Computed values

Calculations on GaAlMgSe4 (#3) ((2,2) superlattice) with TM yield an electron effective mass of 0.21 m_e.
Calculations on HfCs2F4Br2 (#12) with WC (remark: doubtful) yield an electron effective mass of 3.06 m_e.
Calculations on PbSnSb2O4Cl2 (#38) with DFT-PBEsol yield an electron effective mass of 0.33 m_e.
Calculations on 3R-silver indium oxide with mBEEF yield an electron effective mass of 0.31 m_e.
Calculations on GaAlRb2S4 (#6) ((2,2) superlattice) with DFT-PBEsol yield an electron effective mass of 0.40 m_e.
Calculations on InAlCu2Br8 (#5) ((2,2) superlattice) with DFT-r2SCAN yield an electron effective mass of 0.61 m_e.
With rev-vdW-DF2, we obtain for tin selenide (SnSe) (#11) (remark: doubtful: the gap is so narrow that the bands may be inverted) an electron effective mass of 0.19 m_e.
With mBJ, we obtain for SnFeTaLi (#216) an electron effective mass of 0.47 m_e.
Calculations on Mg3ZnS2Te2 (Pmm2) with DFT-HSE06 yield an electron effective mass of 0.24 m_e.
With DFT-r2SCAN, we obtain for Ga3AgP2Se2 (#115) an electron effective mass of 0.11 m_e.
With revTPSS, we obtain for Cd4S2SeTe (#82) an electron effective mass of 0.09 m_e.
With DFT (LDA), we obtain for ScLuH2Br4 (#187) ((1,1) superlattice) (remark: doubtful) an electron effective mass of 2.07 m_e.